crystal; symmetry; system; method; distance from the Au atom to its nearest neighbour, Se (charge +3) [Å]; distance from the Au atom to its nearest neighbour, Se (charge +2) [Å]; distance from the Au atom to its nearest neighbour, As (charge +1) [Å]; distance from the Au atom to its nearest neighbour, As (charge -1) [Å]
monoclinic As2Se3; P21/c; interstitial Au; DD-RSH-CAM; 2.52; 2.55; 2.45; 2.45